Simulation summary

Calculations on ZnHgSn₂P₃Sb in No. 1 with PET-OMAD-S (machine-learned potential) yield a volume of 25.5 Å³/atom.
Calculations on the Ba-Hg-Ga compound Ba₂Hg₃Ga in No. 25 (lattice parameters set to Ba₂Ag₃Ga values) with r²SCAN (remark: without LO-TO splitting) yield a highest zone-center phonon of 172 cm-1.
Calculations on RbFeF₆ (rubidium iron fluoride) in No. 166 with r²SCAN (remark: without LO-TO splitting) yield a highest zone-center phonon of 682 cm-1.
Calculations on Ca₄Ga₆O₁₃ (calcium gallium oxide) in No. 217 with r²SCAN yield a volume of 15.8 Å³/atom.